Computed values

PBE0-D3(BJ)//ωB97X-D3(BJ) run on gas-phase dissociative ionization e⁻ + PH2(vinyl) → PH2 + C2H3⁺ + 2 e⁻ (remark: not checked against measurements) finished: thermochemical threshold energy at 0 K = 12.06 eV
LDA on r²SCAN+rVV10 geometries run on unsupported w-ZnO(0001) film (P6_3mc, 3 cation layers), 2×2 cell, with 1 × (O²⁻ added on the positive face and O²⁻ taken off on the negative face) per 36 Å² cell (remark: not checked against measurements; rough, as the bare film leaves this phase) finished: energy change from the bare film (per pair of charges put on the faces, negative if favorable) = 3.085 eV
optB88-vdW//rev-vdW-DF2 run on reaction Ti(CH3)* + H* → Ti* + CH4* on Si-terminated C49-TiSi2(021) (axes a < c < b) (remark: this method puts whole depositions too far uphill) finished: reaction energy (each species adsorbed separately) = 0.14 eV
HSE06 ΔSCF on r²SCAN geometries run on amorphous 3:2:1 indium-gallium-zinc oxide, O atom (neighbours Ga at 1.84 Å (which has 4 O), Zn at 1.96 Å (4 O), In at 2.04 Å (4 O); 2.72 Å from the defect) at an O vacancy (charge +2; the missing O was bonded to 2 In and 1 Zn; nearest metals In at 2.3 Å, In at 2.6 Å, Zn at 2.8 Å, Ga at 2.9 Å and Ga at 3.4 Å) (remark: not checked against measurements; a learned potential made the glass; without the cell's charged background, about 0.2 eV higher per unit of positive charge) finished: core-level O 1s binding-energy shift (relative to its element's mean in the defect-free film) = 0.27 eV
PBEsol on HSE06 geometries run on wurtzite GaN in P63mc, Si on Ga's site next to a vacancy of Ga, charge 0, spin 1, about C1 symmetry, nucleus: Ga with 4 N at 1.91 to 1.99 Å, 5.15 Å from the atom with the most spin (remark: the ground state is unsure) finished: quadrupole coupling eQVzz/h of ⁶⁹Ga = -15.7 MHz, net spin on the atom (in its Voronoi cell) = -0.002 electrons
DFT (r2SCAN) run on anatase TiO2 in I41/amd, interstitial H next to interstitial H, charge +2, C2h symmetry, local vibrational mode: the 4th highest of 4, shared by the defect's H and H (remark: may lie within the host's longitudinal optical band) finished: share of the mode's kinetic energy (on one of the defect's two H) = 0.50, share of the mode's kinetic energy (on the other of the defect's two H) = 0.39, share of the mode's kinetic energy (on an O 0.98 Å from the defect's H) = 0.02, angle of the motion from the c axis (for one of the defect's two H) = 86 degrees
DD-r²SCAN run on InGaZnO4 in P2/m, Zn–H complex (Zn_Ga–H_i), ordered cation distribution, stable (not metastable) configuration for each charge state (remark: not checked against measurements) finished: lowest principal value of the elastic dipole (positive if it expands the crystal) (charge 0) = 5.7 eV, middle principal value of the elastic dipole (positive if it expands the crystal) (charge 0) = 6.3 eV, highest principal value of the elastic dipole (positive if it expands the crystal) (charge 0) = 9.4 eV
LAK on r²SCAN geometries run on amorphous In-Zn-O with In:Zn = 1:3, O atom (bonded to 2 In and 2 Zn; to 2 In and 3 Zn without the defect; 2.79 Å from the defect) at an O vacancy holding one H (charge -1; as H on metal; the missing O was bonded to 2 In and 2 Zn; nearest metals Zn at 1.8 Å, In at 2.0 Å, In at 2.3 Å, Zn at 2.4 Å and Zn at 3.3 Å) (remark: such values missed their lab check; a learned potential made the glass; it may ionize in a larger cell; metals trap two of the electrons, and in HSE06 such forms are almost never as stable as charge +1) finished: quadrupole coupling C_Q of ¹⁷O = -1.96 MHz
RPBE//rev-vdW-DF2 run on CHCHCC/Ru(10-15) adsorption system (remark: the same calculation in rev-vdW-DF2 missed its lab check) finished: formation energy (against CH4(g) and H2(g)) = 4.96 eV
LAK on r²SCAN geometries run on amorphous In-Ga-Zn oxide (In:Ga:Zn = 1:3:6), O atom (bonded to 1 Ga and 2 Zn; 3.12 Å from the defect) at an O vacancy holding one H (charge -1; as H on metal; the missing O was bonded to 1 Ga and 3 Zn; nearest metals Zn at 1.4 Å, Zn at 1.4 Å, Zn at 1.6 Å, Zn at 3.4 Å and Zn at 3.4 Å) (remark: such values missed their lab check; a learned potential made the glass; metals trap two of the electrons, and in HSE06 such forms are almost never as stable as charge +1) finished: quadrupole coupling C_Q of ¹⁷O = 4.52 MHz
B3LYP-D4/C-PCM with 12 explicit outer waters run on aqueous [RuO(HO2)2(O2)(H2O)] complex, trigonal bipyramidal, triplet, ligand bound by 3 O, protonated at O ×2; ligand, in any protonation state: peroxide (remark: a ligand is largely a radical, so the oxidation state is only formal; a structure keeps a stray imaginary mode) finished: mean bond length from Ru to the ligand's O = 1.927 Å, mean bond length from Ru to oxo = 1.694 Å, mean bond length from Ru to water = 2.127 Å, number of hydrogen bonds donated to the outer waters = 3, number of hydrogen bonds accepted from the outer waters = 2
LAK on r²SCAN geometries run on amorphous 10:1:1 indium-gallium-zinc oxide, In atom (bonded to 5 O at 2.08 to 2.32 Å), defect-free quenched configuration #1 (remark: such values missed their lab check, which had only other elements; a learned potential made the glass) finished: quadrupole coupling C_Q of ¹¹⁵In = -145 MHz